Calculated properties

Li2GaAlO4 in Pc
functional: G0W0 with the Bethe-Salpeter equation (from r2SCAN)
computed G0W0+BSE optical gap: 6.83 eV
lowest G₀W₀-BSE excitation energy at Q = 0: 6.83 eV
computed electron–hole binding energy counted in the optical gap E_opt: 0.65 eV

Sr₃BiBr₃ in Pm3̄m
functional: r2SCAN+rVV10
density: 4.44 g/cm3
decomposition energy (negative if stable): 40 meV per atom
cohesive energy (E_coh): 3.78 eV/atom

K₄Ge(P₂S₆)₂ in C2/c
functional: HSE
computed smallest direct band-gap energy E_g,dir: 3.21 eV

ZrIr₃B in Pm3̄m
functional: r²SCAN
transport spin polarisation P_t (negative for minority spin): 0.0 %
minimum plasma energy ħω_p over all directions: 0.91 eV
max. eigenvalue of the ω_p tensor: 0.91 eV
resistivity–mean free path product: 212.9 10⁻¹⁶ Ω m²
ρλ along the best axis: 212.9 10⁻¹⁶ Ω m²
resistivity times electron mean free path along the axis where the product is largest: 212.9 10⁻¹⁶ Ω m²

K2TaMo5S6 in Pm
functional: r2SCAN+rVV10
plasma frequency anisotropy ω_p,max/ω_p,mid: 11.1

BeSn(BO₃)F in P3
functional: r2SCAN+rVV10
density: 4.02 g/cm3
cohesive energy (E_coh): 5.82 eV/atom

Li3Y3PbBi2 in P-6m2
functional: r²SCAN
net magnetization: 0.00 μB/atom

SrAg5 in P6/mmm
functional: GGA-PBE
formation energy from the elements: -0.20 eV/atom